Calculated properties

hydroxylated monoclinic HfO$_{2}$(001) slab carrying 7.6 bridging OH groups per square nanometer, band of the symmetric C-H stretch of CH3 bonded to Si (3 modes per cell) at the reacting site after the step O-H* + SiMe3(NMe2) → O-SiMe3* + HNMe2, lateral cell size 1.1 nm²; GGA-PBEsol (remark: such values missed their lab check in r2SCAN+rVV10; the product may have lower forms); intensity-weighted band centre (harmonic) 2942 cm-1
c-Si, interstitial Li next to interstitial O, charge +1, Cs symmetry, local vibrational mode: the highest of 4; RPBE at r2SCAN's lattice; vibrational wavenumber in the harmonic approximation using a cell with 64 sites and a single k point 1015 cm-1